Computed values

rhombohedral BaTiO<sub>3</sub>, uniaxially strained by -3% along [0001]; PBEsol; energy relative to the unstrained cell 9.546 meV/atom; uniaxial stress, positive in tension -8.110 GPa
HfNb2VO8 [Cmmm], -0.8% uniaxial strain along [001]; SevenNet-l3i5 (machine-learned potential); energy relative to the unstrained cell 0.631 meV/atom; uniaxial stress, positive in tension -2.055 GPa
orthorhombic Zr<sub>3</sub>CN<sub>2</sub> [Immm, No. 71], shear strain of +3.6% between the [001] and [010] directions; MACE-MPA-0 (machine-learned potential); energy relative to the unstrained cell 7.521 meV/atom; shear stress 5.338 GPa
monoclinic Ge<sub>2</sub>Bi<sub>2</sub>Te<sub>5</sub> [Cm, No. 8], (001) plane strained biaxially by +1.6%; LDA; energy relative to the unstrained cell 4.663 meV/atom; mean in-plane stress, positive in tension 1.464 GPa
monoclinic HfSe<sub>2</sub> [P2<sub>1</sub>/c, No. 14], (100) plane strained biaxially by -2%; PBE; energy relative to the unstrained cell 8.633 meV/atom; mean in-plane stress, positive in tension -2.950 GPa
trigonal Mg<sub>3</sub>Cd<sub>2</sub>Zn<sub>3</sub>O<sub>8</sub> [P3m1, No. 156], uniaxially strained by -3% along [1-100]; MACE-MPA-0 (machine-learned potential); energy relative to the unstrained cell 3.679 meV/atom; uniaxial stress, positive in tension -2.917 GPa
Ba2SnTiO6 [P4/mmm], +2% uniaxial strain along [100]; rigid-ion Morse (force field); energy relative to the unstrained cell 2.790 meV/atom; uniaxial stress, positive in tension 3.259 GPa
orthorhombic InGaSe<sub>2</sub> [I222, No. 23], +1% [010] uniaxial strain, lateral dimensions fixed; MACE-MPA-0 (machine-learned potential); energy relative to the unstrained cell 0.361 meV/atom; uniaxial stress, positive in tension 0.425 GPa